1. unpassivated Si(111)-2×2 surface with silicon adatoms, neutral Bi atom on Si's site, 1.54 nm² surface cell: HSE06-D3(BJ)//r2SCAN+rVV10 (remark: r2SCAN+rVV10 missed its lab check; the reference's carrier lies at the surface, so it depends on that one's depth) L6-to-adatom-site segregation energy, negative if favourable -2.04 eV, segregation energy from the sixth atomic layer to the top atomic layer (a site that bears an adatom), negative if favourable -1.29 eV, energy change on moving the atom from the sixth atomic layer to a threefold top-layer site, negative if favourable -1.76 eV, E_seg (layer 6 → layer 2), negative if favorable -0.73 eV, subsurface segregation energy from layer 6 to layer 3, negative if favored -0.44 eV